First-principles data

We ran r²SCAN+U on the (010) surface of SrLaMnTaO6 in Pc (ending in O over O and SrO) and found that its Δz of surface O (positive away from the slab center) is -0.32 Å.
We ran DFT-r2SCAN on Y₇Ru₂Te₂ (001) in No. 44 (terminated by Te (out of Y₂Te) over 2 Y) and found that its work function Φ is 3.41 eV.